Calculated properties

compound; space group; system; theory; remark; result
double perovskite NbLuCa2O6; -; -; r2SCAN; -; highest polar longitudinal frequency 726 cm-1
AgYCaSe3; P21/m, #11; -; HSE06 with spin–orbit coupling; -; undoped Seebeck coefficient (900 K) -326 μV/K
SnCdAg2SeS3; Cm, #8; holes; r²SCAN with spin–orbit coupling; The undoped crystal's own electrons and holes change the coefficient by 10 μV/K or more up to 10¹⁸ per cm³ at 600 K and up to 10¹⁹ at 900 K, and the second set's often at heavier doping and lower temperature too. Those values, of which some even have their sign reversed, hang on the gap, and on giving electrons and holes the same relaxation time. r2SCAN usually makes a gap too narrow. HSE06 gives these bands a gap of 1.14 eV; highest power factor over relaxation time (with a coefficient of at least 100 microvolt per K, 300 K) 13 ×10¹⁰ W/(m K² s)
NbCrCa2O6; P21/c, #14; oxygen 1s core state, reference: IrO2, in space group 136; r2SCAN; -; "binding energy from the valence band top 529.03 eV; binding energy shift -0.97 eV; initial state part of the shift -2.22 eV; screening part of the shift 1.25 eV"
magnesium scandium sulfide thiospinel; -; holes; r²SCAN with spin–orbit coupling; -; highest power factor over relaxation time (with a coefficient of at least 100 microvolt per K, 300 K) 12 ×10¹⁰ W/(m K² s)
NiMg2; I4/mcm, #140; magnesium 2p3/2 core state; HSE06; -; binding energy from the Fermi level 49.04 eV
Al2Zr5C3; R-3m, #166; -; r2SCAN; -; "superconducting temperature at other mu star (0.10) 0.29 K; superconducting temperature at other mu star (0.16) 0.00 K"
BiZnBa2Sb; Cmc21, #36; holes; r²SCAN with spin–orbit coupling; The undoped crystal's own electrons and holes change the coefficient by 10 μV/K or more up to 10¹⁸ per cm³ at 300 K, up to 10¹⁹ at 600 K and up to 10¹⁹ at 900 K, and the second set's often at heavier doping and lower temperature too. Those values, of which some even have their sign reversed, hang on the gap, and on giving electrons and holes the same relaxation time. r2SCAN usually makes a gap too narrow. HSE06 gives these bands a gap of 0.25 eV; "highest power factor over relaxation time (300 K) 2.9 ×10¹⁰ W/(m K² s); highest power factor over relaxation time (600 K) 9.4 ×10¹⁰ W/(m K² s); highest power factor over relaxation time (900 K) 15 ×10¹⁰ W/(m K² s)"
Sr6CaZrB6O18; R-3, #148; at 300 kelvin; r2SCAN; -; "frequency below which heat is carried (50%) 48 cm-1; frequency below which heat is carried (90%) 231 cm-1"
Zn(OTf)2; R-3, #148; holes; HSE06 with spin–orbit coupling; -; "highest power factor over relaxation time (300 K) 20 ×10¹⁰ W/(m K² s); highest power factor over relaxation time (600 K) 28 ×10¹⁰ W/(m K² s); highest power factor over relaxation time (900 K) 33 ×10¹⁰ W/(m K² s)"
CaBiO3; R3; -; r2SCAN; -; "percent change of axes for 1 percent of volume (a) 0.22; percent change of axes for 1 percent of volume (c) 0.56"
SnZnCa; P63mc, #186; -; PBEsol with spin–orbit coupling; -; "root mean square Fermi speed 0.59 ×10⁶ m/s; states of both spins at Fermi level 0.12 per eV per atom; electron phonon coupling lambda 0.11; transport electron phonon coupling 0.11; phonon energy below which half of the transport coupling lies 13 meV; phonon energy below which half of the resistivity at 77 K lies 11 meV"
LaIr4B4; P42/n; electrons; HSE06 with spin–orbit coupling; -; "Seebeck coefficient at 600 K (doping 1e+18 per cm³) 8 μV/K; Seebeck coefficient at 600 K (doping 1e+19 per cm³) 8 μV/K; Seebeck coefficient at 600 K (doping 1e+20 per cm³) 9 μV/K; Seebeck coefficient at 600 K (doping 1e+21 per cm³) 11 μV/K"
PdErP; Pnma, #62; -; r²SCAN with spin–orbit coupling; The undoped crystal's own electrons and holes change the coefficient by 10 μV/K or more up to 10¹⁹ per cm³ at 300 K, up to 10²⁰ at 600 K and up to 10²⁰ at 900 K, and the second set's often at heavier doping and lower temperature too. Those values, of which some even have their sign reversed, hang on the overlap, and on giving electrons and holes the same relaxation time. r2SCAN can close a real gap. In the DFT code and without spin-orbit coupling, HSE06 gives these bands no gap; "undoped carriers of each sign (300 K) 1.2e+19 per cm³; undoped carriers of each sign (600 K) 4.6e+19 per cm³; undoped carriers of each sign (900 K) 9.5e+19 per cm³"
huntite (CaMg3C4O12); -; holes; r²SCAN with spin–orbit coupling; The holes are so heavy that they may hop rather than move in bands, which the calculation assumes; "highest power factor over relaxation time (300 K) 1.4 ×10¹⁰ W/(m K² s); highest power factor over relaxation time (600 K) 0.80 ×10¹⁰ W/(m K² s); highest power factor over relaxation time (900 K) 1.2 ×10¹⁰ W/(m K² s)"
In2NiDy; Cmcm, #63; -; r2SCAN; -; "resistivity at 300 K (a) 17 μΩ cm; resistivity at 300 K (b) 30 μΩ cm; resistivity at 300 K (c) 30 μΩ cm"
Rh3ScC; Pm-3m, #221; holes; HSE06 with spin–orbit coupling; -; highest power factor over relaxation time (with a coefficient of at least 100 microvolt per K, 600 K) 67 ×10¹⁰ W/(m K² s)
silver(I) phosphate; I-42m, #121; holes; r²SCAN with spin–orbit coupling; The undoped crystal's own electrons and holes change the coefficient by 10 μV/K or more up to 10¹⁹ per cm³ at 600 K and up to 10²⁰ at 900 K, and the second set's often at heavier doping and lower temperature too. Those values, of which some even have their sign reversed, hang on the gap, and on giving electrons and holes the same relaxation time. r2SCAN usually makes a gap too narrow. HSE06 gives these bands a gap of 1.64 eV; "Seebeck coefficient at 900 K (doping 1e+18 per cm³) -159 μV/K; Seebeck coefficient at 900 K (doping 1e+19 per cm³) -83 μV/K; Seebeck coefficient at 900 K (doping 1e+20 per cm³) 329 μV/K; Seebeck coefficient at 900 K (doping 1e+21 per cm³) 206 μV/K"
AgTi3S6; P-31c; -; r2SCAN; -; "nearest neighbours (Ti–S) 2.42 Å; nearest neighbours (Ag–S) 2.68 Å"
FeScAs2O8; I-4m2, #119; -; r²SCAN+U; -; "rms displacement at 298 K (O, c) 0.079 Å; rms displacement at 298 K (O, perpendicular to c) 0.095 Å"
BaZn(SO4)2; P-3; -; r2SCAN; -; "rms displacement at 298 K (O, c) 0.117 Å; rms displacement at 298 K (O, perpendicular to c) 0.105 Å"
Zn2GeF8; C2/m, #12; -; r2SCAN; -; "rms displacement along one axis at 0 K (Zn) 0.044 Å; rms displacement along one axis at 0 K (Ge) 0.036 Å; rms displacement along one axis at 0 K (F) 0.062 Å"
dinickel germanide; P63/mmc, #194; germanium 3d core state, reference: germanium, in space group 227; r2SCAN; -; "binding energy from the Fermi level 29.10 eV; binding energy shift -0.26 eV; initial state part of the shift 0.09 eV; screening part of the shift -0.35 eV"
Co4N; Pm-3m; -; PBEsol; -; phonon-limited resistivity at 300 K 45.0 μΩ cm